HSE06 on r2SCAN geometries predicts that an H atom (neighbours In at 1.85 Å (which has 5 O), In at 1.89 Å (5 O); nearest O at 2.43 and 2.45 Å) at interstitial H (charge -1; as H on metal; nearest metals In at 1.9 Å, In at 1.9 Å, Zn at 2.3 Å, In at 2.7 Å and Ga at 3.3 Å) in amorphous In-Ga-Zn oxide (In:Ga:Zn = 3:2:1) (remark: such values missed their lab check, which had only other elements; a learned potential made the glass; usually not the lowest form at this charge) has a ²H NMR quadrupolar coupling parameter C_Q of 0.049 MHz and a quadrupolar asymmetry parameter ηQ of 0.67. HSE06 on r2SCAN geometries gives an H atom (neighbours Ga at 1.58 Å (which has 3 O), Zn at 1.78 Å (4 O); nearest O at 2.38 and 2.61 Å) at an O vacancy holding two H (charge +2; as one H on metal and a hydroxyl; the missing O was bonded to 2 Ga and 2 Zn; nearest metals Ga at 1.7 Å, Ga at 2.3 Å, Zn at 2.4 Å, Zn at 2.5 Å and Ga at 3.5 Å) in amorphous Ga-Zn oxide (Ga:Zn = 2:1) (remark: such values missed their lab check, which had only other elements; a learned potential made the glass) a ²H NMR quadrupolar coupling parameter C_Q of 0.095 MHz and a quadrupolar asymmetry parameter ηQ of 0.19.